Computed values

Q: What does PBEsol give for Pt8NiPd (space group P4/m) (+1.6% biaxial strain in the (001) plane)?
A: The theoretical energy gap is 0.00 eV.

Q: What does LDA (VWN) give for Ti3RuZn4 (space group P4/mmm)?
A: The theoretical energy gap is 0.00 eV.

Task: estimate the LDA result for BGaP₂ (space group R3m, no. 160) (+1.5% biaxial strain in the (10-10) plane) (remark: doubtful: the gap is so narrow that the bands may be crossed or inverted).
Answer: theoretical energy gap 0.10 eV

As measured, unstrained CdS (greenockite, P63mc) has a band gap of 2.4 eV.
Task: estimate the HSE06 result for wurtzite cadmium sulfide (-0.75% uniaxial strain along [1-100]).
Answer: theoretical energy gap 2.16 eV

Task: estimate the r2SCANh result for ordered W₀.₂₅Mo₀.₇₅Se₂ (space group P6̄m2, no. 187).
Answer: theoretical energy gap 1.41 eV

Task: estimate the HSEsol result for CuV₃ (space group Cmmm, no. 65) (at 20 GPa).
Answer: theoretical energy gap 0.00 eV

Q: What does HISS give for Pb₃SSe₃Sn (space group Cm, no. 8) (remark: doubtful: the cells may differ in a second way, such as a distortion that only some of them made, so their differences needn't come from the stated change)?
A: The theoretical energy gap is 0.76 eV.

Task: estimate the sX-LDA result for YSc2InN4 (space group Cmmm) (+1% biaxial strain in the (001) plane).
Answer: theoretical energy gap 1.52 eV

Q: What does HSE06 give for AcKSe₂ (space group R3̄m, no. 166) (-1% biaxial strain in the (0001) plane)?
A: The theoretical energy gap is 3.27 eV.

Task: estimate the vdW-DF3-opt2 result for LaIr2Al2 (space group I4/mmm) (on the lattice of LaIr2Ga2).
Answer: theoretical energy gap 0.00 eV

Q: What does HISS give for BaCa₂Zn₂ (space group Cmmm, no. 65)?
A: The theoretical energy gap is 0.00 eV.

Q: What does HISS give for Ir4Bi4TeSe3 (space group R3)?
A: The theoretical energy gap is 1.39 eV.

Q: What does HSE06 give for ordered YHf₀.₇₅Zr₀.₂₅Pb (space group C2/m, no. 12)?
A: The theoretical energy gap is 0.00 eV.

Task: estimate the PBEsol result for Ca₂GaO₆Sb (space group I4/m, no. 87).
Answer: theoretical energy gap 2.31 eV

Task: estimate the AM05 result for AgCaSe₄SrY (space group P2/m, no. 10) (+1.6% biaxial strain in the (001) plane, other dimensions held).
Answer: theoretical energy gap 1.00 eV

Task: estimate the r2SCAN+D3(BJ)-ATM result for CCl₂F₂ (dichlorodifluoromethane) (space group Fdd2, no. 43) (at 6 GPa).
Answer: theoretical energy gap 5.88 eV

Q: What does PBEsol give for V5W3 (space group Cmmm)?
A: The theoretical energy gap is 0.00 eV.

Task: estimate the HSE06 result for ordered Sc₀.₇₅Ga₀.₂₅N (space group Cmmm, no. 65) (-1.5% biaxial strain in the (010) plane, other dimensions held).
Answer: theoretical energy gap 1.54 eV

In the lab, unstrained BeO (P63mc) shows a band gap of 10.6 eV.
Q: What does rSCAN give for wurtzite beryllium oxide (space group P6₃mc, no. 186) (-0.75% uniaxial strain along [0001])?
A: The theoretical energy gap is 8.43 eV.

Q: What does r2SCAN+D3(BJ) give for SrCaAuSb (space group F-43m) (on the lattice of SrCaAuBi)?
A: The theoretical energy gap is 0.75 eV.

Task: estimate the HSE06 result for ordered Zn₀.₇₅Cd₀.₂₅S₀.₂₅Se₀.₅Te₀.₂₅ (space group P1, no. 1) (+1.6% uniaxial strain along [001]).
Answer: theoretical energy gap 1.96 eV

Task: estimate the HSE12+SOC result for LuMo₅ (space group P4/mmm, no. 123) (+1% uniaxial strain along [100]).
Answer: theoretical energy gap 0.00 eV

Task: estimate the HSE06 result for ordered BaSr₀.₅Ca₃.₅Cd (space group I4mm, no. 107).
Answer: theoretical energy gap 0.00 eV

Q: What does HSE06 give for K₂NaS₂SbSe₂ (space group Fmm2, no. 42)?
A: The theoretical energy gap is 2.67 eV.